Simulation summary

PBEsol predicts that a HgP2(001) slab (No. 96) (9.8 Å thick film) has a mean nearest-neighbour distance of 2.276 Å, a film thickness (nucleus to nucleus) of 7.679 Å and a shortest interatomic contact of 2.176 Å. r²SCAN+D4 predicts that a Zn2CdMg2Se5(100) slab (No. 119) (6.2 Å thick film) has an E_surf of 0.6 J/m^2. MS1 predicts that Li_Cu (site 2 of 4) in Cu4Pd (No. 84) (on 1 of 32 sublattice sites) (remark: doubtful: it includes the strain energy of another functional's geometry) has a substitution energy E_sub of -0.5 eV. r2SCAN predicts that neutral Vac_In (site 1 of 3) in AlIn5As6 (No. 2) (36-atom cell, μ_i = μ_i(pure element)) has a formation enthalpy of 0.9 eV. mBEEF predicts that a CrLiCs2Br6(10-10) slab (No. 164) (19.3 Å thick film) has an IP of 6.1 eV. HSE06 gives neutral O_i in AgScSrSeTe2 (No. 63) (36-atom host supercell) a calculated widest gap in the density of states around E_F of 1.617 eV and a calculated HOMO-LUMO gap of 1.617 eV. r2SCAN predicts that Ir_Co (next to 12 Co) in NiCo7 (No. 225) (dopant: Ir, 3.57%) has an a of 7.044 Å, a mean dopant-site bond length (CN = 12) of 2.540 Å and a volume change per atom of 1.570 %. r2SCAN predicts that a Cu3Co(11-20) slab (No. 187) (6.2 Å thick film) has a density of electronic states g(E) within roughly 0.2 eV on either side of the Fermi level of 0.460 states/eV per atom, a spin polarisation of the electronic states near the Fermi level of -29.31 % and a largest atomic spin magnetic moment of 2.083 μ_B. r2SCAN gives the (110) surface of Mg5AgSn4 (P4/mmm) (7.0 Å film) an E_surf of 0.5 J/m^2. PBE0 gives P substituting for As in CaMn2As2 (P-3m1) (1 in 12) a calculated widest gap in the density of states around E_F of 1.755 eV, a calculated HOMO-LUMO gap of 1.755 eV, a cell spin magnetic moment of 0.000 μ_B and a largest atomic spin magnetic moment of 4.443 μ_B. SOGGA11 gives neutral N_i in AgPt3Mo4 (No. 35) (32-atom cell, μ_i = μ_i(pure element)) (remark: doubtful: it includes the strain energy of another functional's geometry) a formation enthalpy of 0.1 eV. TM gives TaHfSSe3 (No. 6) a density of electronic states g(E) within roughly 0.2 eV on either side of the Fermi level of 0.355 states/eV per atom. SOGGA predicts that SnNi6Se2 (No. 8) has a density of electronic states g(E) within roughly 0.4 eV on either side of the Fermi level of 0.738 states/eV per atom. rev-vdW-DF2 gives an isolated sheet of 3R-Lu2CCl2 (2-layer slab) an IP of 5.9 eV. r2SCAN predicts that Te substituting for As (site 2 of 6) in In6GaAs6Sb (Cm) (1 in 18) (remark: doubtful) has a substitution energy E_sub of 0.2 eV. PBEsol predicts that Sb_Bi in BiTl2LaSe4 (No. 10) (on 1 of 4 sublattice sites) has an a of 7.421 Å, a lattice constant b of 4.283 Å, a c-axis length of 7.890 Å, a mean dopant-site bond length (CN = 6) of 2.897 Å and a volume change per atom of -0.458 %.